Simulation summary

formula; space group; theory; modulus of rigidity (G) [GPa]; modulus of elasticity [GPa]; Poisson's ratio (μ); ρ [g/cm3]; inverse volume compressibility [GPa]; universal anisotropy
LaMgPt; P-62m; DFT-r2SCAN; 25.1; 67.8; 0.35; 8.43; 75.0; 0.29